First-principles data

vdW-DF-cx predicts that a substitutional antimony impurity at the titanium site in Ag$_4$TiTe$_4$ (I$\bar{4}$2m) (1 in 4) (remark: doubtful: it includes the strain energy of another functional's geometry) has a ΔE$_{sub}$ of 3.04 eV. r2SCAN meta-GGA predicts that a substitutional gold impurity at the aluminum site (site 1 of 2) in Al$_4$Zr$_2$C$_5$ (R$\bar{3}$m) (1 in 12) has a ΔE$_{sub}$ of 5.53 eV. r2SCAN meta-GGA gives Ni$_5$Cu$_4$ (001) (I4/mmm) (7.0 Å film) a work function φ of 4.67 eV. GGA-PBEsol predicts that a neutral missing beryllium atom in CsBe$_2$I$_5$ (C2) (32-atom cell, from the pure elements) has a defect formation enthalpy ΔH$_f$ of 2.65 eV. N12 predicts that Sn$_2$Ge$_5$C (Pm) has an atomic volume of 22.4 A^3/atom. GGA-PBEsol gives a neutral missing yttrium atom (8-fold site) in Y$_5$Si$_3$ (I4/mcm) (32-atom cell) (remark: doubtful: it relaxed to a cell whose proportions differ from the given one's by over 8%) a DOS within ~0.4 eV of E$_F$ of 0.949 states/eV per atom. r2SCAN meta-GGA gives a substitutional germanium impurity at the silicon site (next to 1 Ni, 1 Si and 7 Zr) in Zr$_3$NiSi$_3$ (C2/m) (8.33% Ge) a length of lattice vector a of 9.872 Å, a lattice constant b of 3.856 Å, a c of 12.97 Å, a mean dopant-site bond length (CN = 9) of 2.732 Å and an atomic volume change ΔΩ/Ω$_0$ of 0.428 %. HSE06 hybrid DFT predicts that the (101) surface of Ba4SrZn5 (P4/mmm) (11.6 Å film) (remark: doubtful: it includes the strain energy of another functional's geometry) has a γ$_{surf}$ of 0.58 J/m^2. HSE06 hybrid DFT predicts that Co$_2$Sb$_3$ (10$\bar{1}$1) (R$\bar{3}$c) (5.2 Å film) has a DOS within ~0.2 eV of E$_F$ of 0.534 states/eV per atom. GGA-PBEsol gives a substitutional lead impurity at the gold site in K$_2$AuP (Cmcm) (1 in 8) (remark: doubtful) a ΔE$_{sub}$ of 1.61 eV. r2SCAN meta-GGA gives Ga$_2$SeTe$_2$ (010) (Cc) (7.0 Å film) a valence band maximum below the vacuum level of 4.87 eV. r²SCAN+D3(BJ)-ATM gives the (110) surface of Ag9Cu (Pmmm) (4.6 Å film) a work function φ of 4.56 eV. LMBJ predicts that a substitutional silicon impurity at the nitrogen site in H$_6$NC$_2$OCl (P2$_1$/m) (1 in 4) has a M$_{tot}$ per cell of 1 μB and a largest local spin magnetic moment μ$_{spin}$ of 0.414 μB. r2SCAN meta-GGA predicts that Zr substituting for Y in Y2CuO4 (Cmce) (1 in 8) has a ΔE$_{sub}$ of -0.96 eV. HSE06 hybrid DFT gives the (10-10) surface of Ta2Ni3Ge (P63/mmc) (4.2 Å film) (remark: doubtful: it includes the strain energy of another functional's geometry) a γ$_{surf}$ of 2.56 J/m^2. rev-vdW-DF2 predicts that MgPtIn (110) (I4mm) (14.7 Å film) has a DOS within ~0.2 eV of E$_F$ of 0.367 states/eV per atom.